Computed values

At the MS2 level, Ge4SOSeTe in Pm (remark: doubtful: it includes the strain energy of another functional's geometry) shows a Ge4S2SeTe–Ge4O2SeTe mixing energy (Pm endmembers as reference) of 27.95 meV/atom.